Computed values

At the r2SCAN level, a self-trapped electron in HgGa4P4Se (space group R3m) (remark: no self-trapped carrier was found) shows a trapping energy of 0.00 eV. According to r2SCAN, rhombohedral Ca$_3$CoIrO$_6$ (space group R$\bar{3}$c, #167) has a nearest neighbours (Ir–O) of 2.01 Å, a nearest neighbours (Co–O) of 2.13 Å and a nearest neighbours (Ca–O) of 2.31 Å.